Ni located at the coincidence interface formed by Ru(0001) and the Al-terminated α-Al2O3(0001) surface (minimum-energy site, areal solute density 1/0.76 nm⁻², commensurate 3:1 surface cells, θ = 30°, ε(Al2O3) = -1.6%, -1.6%) was studied in DFT-r2SCAN (remark: an idealized interface, with no sites tried inside the Al2O3), where its closest Ni-O separation at the solute atom equals 2.47 Å, its closest Ni-Al separation at the solute atom equals 2.49 Å, its closest Ni-Ru separation at the solute atom equals 2.53 Å, its local magnetic moment of the Ni solute from Hirshfeld analysis equals 0.24 μB and its Voronoi cell volume of the Ni solute equals 13.2 Å3.